First-principles data

PBEsol gives InCoMn₂ (F-43m, #216) (remark: not the ground state; doubtful: two programs disagree under PBEsol) an extinction coefficient κ (λ = 589 nm) of 3.324.
PBEsol predicts that MnCoGe (Pnma) (remark: doubtful: two programs disagree under PBEsol) has an extinction coefficient κ (λ = 589 nm) of 3.484.